Formula	Space group	Functional	ω_p [eV]	Fermi velocity v_F (rms) [×10⁵ m/s]	Figure of merit ρ_0λ [×10⁻¹⁶ Ω m²]	Lowest plasma frequency ω_p [eV]	Drude plasma energy (maximum over directions) [eV]	Resistivity scaling figure of merit ρλ for the best axis [×10⁻¹⁶ Ω m²]
YSc2Cu4Si4	Immm	DFT (r2SCAN)	3.13	5.28	28.7	2.43	3.69	22.6
ScHfZr14	Amm2, orthorhombic	DFT (r2SCAN)	2.09	2.05	25.1	1.95	2.15	22.7
MgVPt6	P4/mmm, tetragonal	DFT (r2SCAN)	4.04	3.39	11.0	3.06	4.46	9.25
YPd6As4	P-6m2, hexagonal	DFT (r2SCAN)	3.10	4.05	23.2	2.49	4.06	14.6
HgIn8	I4/mmm	DFT (r2SCAN)	9.21	14.3	8.69	9.13	9.38	8.37
ScZr2Ru	Immm, orthorhombic	DFT (r2SCAN)	4.08	4.63	14.3	3.81	4.53	11.6
GaNb2S4	Imm2	DFT (r2SCAN)	2.47	3.53	29.7	1.54	3.04	19.4
ZrCoNiSi2	I-4m2, tetragonal	DFT (r2SCAN)	3.04	3.57	20.7	2.61	3.23	19.0